Calculated properties

Compound	Symmetry	Case	Theory	Result
In4Se3S	P3m1, #156	mercury-for-indium substitution (Hg_In) (site 3 of 4), 1 out of 16	PBE+D3(BJ)	unit cell dimension a 4.016 Å; length of lattice vector c 16.20 Å; average distance from the dopant site to its 4 nearest neighbors 2.663 Å; ΔV_atom/V_atom -0.819 %
Ge3Si	Cm, #8	-	LDA	unit cell dimension a 6.807 Å; b 3.930 Å; length of lattice vector c 6.806 Å; ρ_calc 4.759 g/cm3; mean nearest-neighbour distance 2.393 Å; average distance from Si to its 4 nearest neighbors 2.392 Å